DFT results

r2SCAN+rVV10 gives bare HfO2(001) (monoclinic, rearranged, 2.8 O replaced per nm², 2 F added per O removed) (1.05 nm² cell) (remark: from a provisional projection) an average ICOHP of the F-Hf bonds for added F coordinated to 2 Hf of -3.96 eV and an avg. F-Hf bond order from ICOBI, added F on 2 Hf of 0.40.